Formula; Symmetry; System; Theory; Remark; CBM effective mass [m₀]; measured
monoclinic InSiGe2C3N; Pm; -; PBEsol; -; 0.36; -
monoclinic C10H4Cl2N4Se4; P2_1/c; -; r²SCAN+D3(BJ)-ATM; doubtful; 0.79; -
Pb4GaTaO8; Cmmm; at 4 GPa; r2SCAN; -; 0.35; -
C14H12F4Br2N2; P21/c; -; r²SCAN+D4; doubtful: the result may owe much to the strain of another method's geometry; 4.43; -
trigonal InZnCsCl6; P312; -; PBEsol+D3; -; 0.82; -
rhombohedral NbScSrBaO6; R3; -; revTPSS; -; 0.67; -
thortveitite-type Mg2P2O7; -; -; r2SCAN; -; 0.47; -
monoclinic C16H11BrO; P2_1/c; at 3 GPa; HSE06+D3; doubtful; 4.76; -
rhombohedral RbBrI6; R-3m; on the lattice of KBrI6; HSE06; -; 0.24; -
rhombohedral WMn3O6; R-3; -0.5% uniaxial strain along [11-20]; rSCAN; "not the ground state; doubtful"; 1.79; -
tetragonal Sn2MgCaP4; I-4; -; EV93; -; 0.24; -
rhombohedral Se; R-3; at 4.5 GPa; rev-vdW-DF2; -; 0.13; -
orthorhombic TiCu2K2Se4; C222; -; PBEsol; -; 0.76; -
2H-NiSrO3; -; +0.8% biaxial strain in the (11-20) plane; r2SCAN; doubtful; 1.39; -
gamma-GaSe; -; +1.5% uniaxial strain along [11-20]; optB88-vdW; -; 0.12; unstrained GaSe (phase not stated): electron mass = 1.6 m_e (along c, indirect-gap conduction band minimum)
tetragonal Bi2Sr5OTe; P4/mmm; at 1.5 GPa; r2SCAN; -; 0.24; -